Simulation summary

Measurements on the (110) surface of ZnTe (F-43m) find a surface energy of 0.56 J/m² ((110) face, fracture energy, fracture experiments). According to PBE, a (110) slab of cubic zinc telluride [F4̄3m] (8.7-Å-thick slab) has an E_surf of 0.2 J/m2.

At the PBEsol level, a (112̄0) slab of hexagonal NiFe [P6̄m2] (6.2-Å-thick slab) shows a vacuum work function of 4.4 eV.

At the PET-MAD-S 1.6 (machine-learned potential) level, substitutional gallium on the zinc site (next to 1 S and 3 Te) in monoclinic Mg₂Zn₄S₃Te₃ [Cm] (sublattice concentration 1/12) shows a substitution energy of 0.7 eV.

At the PBEsol level, neutral nitrogen at an interstitial site in rhombohedral TiTaC₂ [R3̄m] (28-atom host supercell, chemical potentials taken from the elemental phases) shows a ΔE_f of 3.5 eV.